When delta-WN [#187] (+3.6% shear, axes [1-100] and [11-20]) is calculated with HSE06, the lowest zone-center optical phonon frequency (negative if imaginary) is 458.9 1/cm.
When ordered In0.25Ga0.75P0.25Sb0.75 [#156] (uniaxial strain ε = -2% along [1-100]) is calculated with PBEsol (remark: without LO-TO splitting), the highest phonon wavenumber at q = 0 (without LO–TO splitting) is 313 1/cm.